AcI in P63/mmc by r2SCAN+rVV10 -> calculated density 7.96 g/cm^3, signed distance to the hull of all other phases (positive above) 0 meV per atom, atomization energy per atom 3.88 eV per atom, N(E_F) 0.40 per eV per atom
ZrB6 in Pm-3m by r2SCAN -> calculated density 3.92 g/cm^3, signed distance to the hull of all other phases (positive above) 396 meV per atom, atomization energy per atom 6.16 eV per atom, N(E_F) 0.23 per eV per atom